hexagonal Cu₃Al (space group P6₃/mmc) (-0.75% biaxial strain in the (10-10) plane) was studied in DFT-PBEsol, where its calculated electronic band gap equals 0.00 eV.

Mg4SiGeO8 (space group F-43m) (-1.5% biaxial strain in the (001) plane) was studied in HSE12s, where its calculated electronic band gap equals 6.57 eV.

Within r2SCAN+rVV10, orthorhombic molybdic oxide (space group Cmcm) (-0.5% uniaxial strain along [010]) is found to have a calculated electronic band gap of 0.33 eV. In experiments on unstrained MoO3 (α), the band gap is 3.0 eV (approximate, reported values vary from 2.7 to 3.2 eV).

Within HSE06+D3, Ca2PbCl6 (space group P-31c) is found to have a calculated electronic band gap of 5.33 eV.

BaMnOsO6 (space group P312) (spins up-up-down) was studied in DFT (LDA), where its calculated electronic band gap equals 0.00 eV.

rhombohedral K₄HgP₂ (space group R3̄m) (+0.5% biaxial strain in the (11-20) plane) was studied in DFT-PBEsol, where its calculated electronic band gap equals 0.95 eV.

Within DFT-HSE06, orthorhombic Pb₄SSe₂Te (space group F222) is found to have a calculated electronic band gap of 0.53 eV.

Within DFT-HSE06, orthorhombic FeCoPtNi₅ (space group Pmm2) is found to have a calculated electronic band gap of 0.00 eV.

tetragonal Hf₂Sn (space group I4/mmm) (+3% biaxial strain in the (001) plane, other dimensions held) was studied in DFT-HSE06, where its calculated electronic band gap equals 0.00 eV.

Within evGW0@r2SCAN, trigonal Ba₃CaHf₂Se₈ (space group P3̄m1) is found to have a calculated electronic band gap of 3.26 eV.

Within evGW@r2SCAN, rhombohedral Ba₃Te₂O₉ (space group R3̄m) is found to have a calculated electronic band gap of 2.29 eV.

tetragonal strontium tungsten oxide (space group I4₁/amd) was studied in DFT-HSE06, where its calculated electronic band gap equals 6.16 eV.

monoclinic Mo₂NbTe₆ (space group C2/m) was studied in optB88-vdW, where its calculated electronic band gap equals 0.00 eV.

Within BEEF-vdW, trigonal Cd₃Hg₂Zn₃S₈ (space group P3m1) is found to have a calculated electronic band gap of 0.73 eV.

Within DFT-HSE06, trigonal Cu₃Pb₃Se₅Te (space group P3m1) is found to have a calculated electronic band gap of 0.00 eV.

tetragonal Pt₅Ni₃ (space group I4̄m2) was studied in DFT-r2SCAN, where its calculated electronic band gap equals 0.00 eV.